rVV10 gives triclinic C8H10N2O6 in P1, triclinic (+2.4% uniaxial strain along [100]) a strain energy per atom of 0.159 meV per atom and a σ (uniaxial, tension positive) of 0.379 GPa. r2SCAN+D3(BJ) gives monoclinic SnZr2SSe5 in Cm, monoclinic (+1.6% biaxial strain in the (001) plane, other dimensions held) a strain energy per atom of 5.113 meV per atom and an average in-plane stress (tensile positive) of 1.986 GPa. MACE-MPA-0 (machine-learned potential) predicts that hexagonal Co2Nb in P63/mmc, hexagonal (-0.5% uniaxial strain along [0001]) has a strain energy per atom of 0.164 meV per atom and a σ (uniaxial, tension positive) of -0.834 GPa. SevenNet-0 (machine-learned potential) predicts that Ti2GaC MAX phase in P63/mmc (+1.5% biaxial strain in the (11-20) plane) has a strain energy per atom of 4.748 meV per atom and an average in-plane stress (tensile positive) of 3.624 GPa. PET-OMat-S (machine-learned potential) gives trigonal Rh3Mn2Sb in P-3m1, trigonal (+3% biaxial strain in the (0001) plane) a strain energy per atom of 24.50 meV per atom and an average in-plane stress (tensile positive) of 8.275 GPa. PET-MAD-S 1.6 (machine-learned potential) gives tetragonal Pb3Ge2Sn in I-4m2, tetragonal (-2.25% biaxial strain in the (001) plane, other dimensions held) a strain energy per atom of 10.77 meV per atom and an average in-plane stress (tensile positive) of -2.360 GPa. SevenNet-0 (machine-learned potential) gives CuSbAs2 in I-42d (-1.5% biaxial strain in the (001) plane) (remark: doubtful: it relaxed to a cell whose proportions differ from the given one's by over 8%) a strain energy per atom of 0.820 meV per atom and an average in-plane stress (tensile positive) of -0.387 GPa. GGA-PBEsol gives rhombohedral TaAg3SSe3 in R3m, rhombohedral (-2% biaxial strain in the (11-20) plane) a strain energy per atom of 3.370 meV per atom and an average in-plane stress (tensile positive) of -0.952 GPa. MACE-MPA-0 (machine-learned potential) gives orthorhombic MoTaCr2C4 in Pmm2, orthorhombic (+1.5% uniaxial strain along [010]) a strain energy per atom of 3.329 meV per atom and a σ (uniaxial, tension positive) of 7.351 GPa. r2SCAN+rVV10 predicts that hexagonal NiPtFe4 in P6/mmm, hexagonal (+2% biaxial strain in the (0001) plane) (remark: doubtful) has a strain energy per atom of 12.62 meV per atom and an average in-plane stress (tensile positive) of 7.925 GPa. LDA gives tetragonal GaCo4 in I4/m, tetragonal (-3.6% biaxial strain in the (001) plane) a strain energy per atom of 27.15 meV per atom and an average in-plane stress (tensile positive) of -12.77 GPa. PET-OMat-S (machine-learned potential) predicts that Hf3B2N in P-3m1 (+2.4% uniaxial strain along [0001], other dimensions held) has a strain energy per atom of 7.194 meV per atom and a σ (uniaxial, tension positive) of 7.123 GPa. SevenNet-l3i5 (machine-learned potential) gives cubic Pd6Mg2B in Fm-3m, cubic (-1.5% uniaxial strain along [110]) a strain energy per atom of 1.016 meV per atom and a σ (uniaxial, tension positive) of -1.482 GPa. GFN1-xTB (tight binding) predicts that willemite-II Si3N4 in I-43d, cubic (+0.5% biaxial strain in the (001) plane) has a strain energy per atom of 0.488 meV per atom and an average in-plane stress (tensile positive) of 1.498 GPa. GGA-PBEsol predicts that VW4Ge3 in I4/mcm (-0.75% biaxial strain in the (001) plane) has a strain energy per atom of 2.639 meV per atom and an average in-plane stress (tensile positive) of -3.816 GPa. rev-vdW-DF2 predicts that rhombohedral Al2NP in R3m, rhombohedral (+0.8% biaxial strain in the (10-10) plane) has a strain energy per atom of 1.351 meV per atom and an average in-plane stress (tensile positive) of 1.891 GPa.